Computed values

tetragonal AgRhCa2N [P4/mmm], point defect Zr_Ca, 1/12 substitution by PBEsol → substitution energy -0.09 eV
orthorhombic Al2Mg [Fddd], point defect Ge_Al (next to 8 Al and 4 Mg), 1/16 substitution by r2SCAN+SOC (remark: doubtful: it includes the strain energy of another functional's geometry) → substitution energy 0.22 eV
hexagonal AlZr4N3 [P6_3/mmc], point defect S_N (site 1 of 2), 1/18 substitution by MACE-MPA-0 (machine-learned potential) → substitution energy 1.29 eV
tetragonal CoRh4V4 [I4/mmm], point defect Au_Rh, 1/12 substitution by HSE06 → substitution energy 1.22 eV
antiperovskite Sc3InN [Pm-3m], Ge substituting for In, 1 in 7 by HSE06 (remark: doubtful: it includes the strain energy of another functional's geometry) → substitution energy -0.03 eV
tetragonal FeMn2Ge [P4/mmm], point defect Ti_Mn, 1/16 substitution by r2SCAN (remark: doubtful: it relaxed to a cell whose proportions differ from the given one's by over 8%) → substitution energy -0.59 eV
orthorhombic BiGa2Sr5 [Fmmm], point defect Zn_Ga, 1/8 substitution by vdW-DF3-opt1 (remark: doubtful: it includes the strain energy of another functional's geometry) → substitution energy 0.56 eV
monoclinic AsSe2 [C2/m], point defect P_Se (site 3 of 4), 1/24 substitution by LDA → substitution energy 0.63 eV
TiPdZn2 [F-43m], Ag substituting for Pd, 1 in 8 by OFR2 (remark: doubtful: it includes the strain energy of another functional's geometry) → substitution energy 1.31 eV
α-TeO2 [P41212], Au substituting for Te, 1 in 8 by optPBE-vdW (remark: doubtful: it includes the strain energy of another functional's geometry) → substitution energy 4.07 eV
tetragonal NiCo5Mn2 [I4/mmm], vanadium atom occupying a Mn lattice site, 1/8 substitution by r2SCAN+rVV10 (remark: doubtful) → substitution energy -0.16 eV
tetragonal MnCuTlSe2 [I-4m2], point defect In_Mn, 1/5 substitution by LDA (remark: not the ground state; doubtful: it includes the strain energy of another functional's geometry) → substitution energy -0.03 eV